[PBEsol+DMFT at 600 K] La2MoO5 in Pnma, No. 62, double counting: following, bands: pbesol, kelvin: 600: relative spectral weight of the magnetic ions at the poorer edge of that gap = 60 %
[GGA-PBEsol] Re3Co in Pm-3n: compression modulus = 364 GPa
[r²SCAN] Sb2Si3S6 in P-1, No. 2: magnetic moment per atom = 0.00 Bohr magnetons per atom
[r2SCAN+U] Ni2P2O7 in Cc, No. 9: ρ = 4.12 g/cm3, formation energy ΔE_cp relative to the most competing phases = 26 meV per atom; vs experiment: Ni2P2O7 (β, C2/m): density 4.1698 g/cm³ (single crystal, 853 K, X-ray density, high-temperature Weissenberg X-ray)
[r2SCAN+U] MnF2 in P63mc: ρ = 4.11 g/cm3; vs experiment: MnF2 (tetragonal, P42/mnm): density 3980 kg/m³ (298 K)
[r²SCAN] Cu2RuO5 in P-1: ρ = 6.13 g/cm3, formation energy ΔE_cp relative to the most competing phases = 68 meV per atom, cohesive energy E_c = 4.32 eV atom⁻¹
[r²SCAN] ordered Mg0.6Cd0.4O in P2_1/m, No. 11, no spin: ρ = 5.69 g/cm3, cohesive energy E_c = 4.35 eV atom⁻¹
[r2SCAN+rVV10] ordered Sn0.5Si0.5O2 in C2, No. 5: calculated energy band gap = 1.80 eV